{"formula": "amorphous Si₃₆F₈O₆₈ representing fluorosilicate glass (SiOF) with 7 at.% F", "case": "reaction Si-O + H2S → Si-SH + H-O of one molecule with one Si-O bond, breaking one 1.63 Å bond, chosen for its low saddle-point energy, between an attacked Si with 4 O ligands and a leaving O linking 2 Si at an angle of 132°", "xc": "r2SCAN on r2SCAN+rVV10 geometries", "remark": "not checked against measurements; the glass is a bond-switching model", "reactant complex energy with respect to the isolated molecule and the empty glass [eV]": -0.18}
{"formula": "gallium nitride", "case": "arsenic substitutional on nitrogen adjacent to a lithium substitutional on gallium (As_N–Li_Ga), charge 0, atom: Ga with 3 N at 1.93 to 1.94 Å and 1 As at 2.34 Å, 2.3 Å from the defect", "xc": "r2SCAN ΔSCF", "remark": "such values missed their lab check, which had only other elements; HSE06 may give another structure", "Ga 2p XPS chemical shift relative to the defect-free host [eV]": -0.09, "initial-state Ga 2p binding-energy shift with respect to the pristine crystal [eV]": 0.23, "final-state contribution to the Ga 2p core-level shift relative to the perfect crystal [eV]": -0.32}
{"formula": "TiN(100) (clean surface)", "case": "Cl atom (in Cl2P; bonded to P, and to Ti of the surface; one of 2 alike) of reacted PCl3 (split into Cl2P (on Ti) and Cl (on Ti)), adsorbed at a surface density of 0.86 × 10¹⁴ per cm²", "xc": "r2SCAN ΔSCF on r2SCAN+rVV10 geometries", "remark": "not checked against measurements; other products may be lower", "BE(Cl 2p3/2) + Φ(adsorbate-free surface) − BE(Cl 2p3/2, Cl bonded to P in PCl₃ gas) [eV]": -4.10, "Cl 2p3/2 BE shift, initial-state part (adsorbate-free surface WF added, reference: Cl bonded to P in gas-phase PCl₃) [eV]": -1.52, "Cl 2p3/2 BE shift due to final-state effects, referenced to Cl bound to P in PCl₃ vapor (WF of the adsorbate-free surface added to the BE) [eV]": -2.58}
{"formula": "reaction Ru(cyclo[CH2CHCHCHCHCH])(PhEt)* → Ru(PhEt)* + cyclo[CH2CHCHCHCHCH]* on Ru(10-11)", "case": "PhEt: ethylbenzene", "xc": "rev-vdW-DF2", "remark": "the saddle is mainly another motion than the bond's breaking", "Ru-C bond length in the transition state (breaking bond) [Å]": 2.39, "imaginary frequency of the transition state (magnitude, rigid slab) [cm-1]": 89, "transition-state net Bader charge of the adsorbate [e]": -0.77, "zero-point vibrational energy correction to the forward reaction barrier [eV]": -0.05}
{"formula": "monoclinic HfO2(001) on amorphous SiO2", "case": "O vacancy with 2 Al in place of 2 Hf beside it (charge -2; 1.3 Å into the monoclinic HfO2 from the interface; nearest its centre are Al at 1.2 Å, Al at 1.6 Å and O at 2.4 Å) in a stack", "xc": "PBEsol on HSE06 geometries", "remark": "atoms' shifts narrowly missed their lab check; one small model of the interface; includes a wider rearrangement of the stack", "defect-induced Hf 4f BE shift in the initial-state approximation (one atom, 4.7 Å from the defect center) [eV]": -0.45}
{"formula": "cubic Y2O3", "sg": "Ia-3", "case": "interstitial H next to interstitial H, charge -1, spin 1/2, about C3 symmetry, nucleus: O with 4 Y at 2.25 to 2.31 Å and 1 H at 2.53 Å, 2.53 Å from the atom with the most spin, mean of 3 alike", "xc": "PBEsol on HSE06 geometries", "remark": "this charge is never the stable one", "¹⁷O A_iso [MHz]": -9.35, "¹⁷O anisotropic hfi parameter (A∥ − a)/2 [MHz]": -8.12, "¹⁷O quadrupolar coupling constant C_Q [MHz]": -0.93, "net spin within the atom's Voronoi cell [electrons]": 0.050}
{"formula": "a shorted capacitor of polar (Pca21) Hf0.5Zr0.5O2 (001) between Si-ended CoSi2(001) electrodes", "case": "8 cation planes thick, ordered alloy, fluorite-type CoSi2 strained to fit the film, abrupt single-domain model, polarization counted from cubic fluorite, with 1/2 O added and 1/2 H added for each outermost cation at its top interface, polarized away from the top interface", "xc": "RPBE on r2SCAN+rVV10 geometries", "remark": "the same calculation in HSE06 missed its lab check; the electrode is strained by up to 5.1%; an electrode reconstructed", "n-type Schottky barrier with polarisation pointing away from the interface [eV]": 2.16, "Φ_n (P pointing toward the interface) [eV]": 1.44, "hole Schottky barrier height with polarization pointing away from the interface [eV]": 1.97, "hole barrier Φ_h at the interface with positive bound polarization charge [eV]": 2.69}
{"formula": "tetragonal barium titanate", "case": "phosphorus substitutional on oxygen (P_O), substitutional site 1b, coordination number 2 with Ti ligands, mean bond length at the site 2.05 Å", "xc": "DFT (r2SCAN)", "remark": "the perfect host is probably unstable at 0 K; this charge state isn't settled", "distance between P and its nearest neighbor O in the +7 charge state [Å]": 1.53, "displacement of P from the lattice site in charge state +7 [Å]": 1.50}